crystal  symmetry  system  functional  remark  formation energy E_f [eV]
BaMg2AgIn  No. 107  neutral vacant indium site (VIn), 45-atom simulation cell, with respect to the elemental phases  HSE06  doubtful: it includes the strain energy of another functional's geometry  0.73